Computed values

* AgAuCaGeS4 (C2): r²SCAN (remark: doubtful: the cell and its end members may not have kept one structure) alloy formation enthalpy from the I222 parent compounds CaAg2GeS4 and CaAu2GeS4 5.658 meV/atom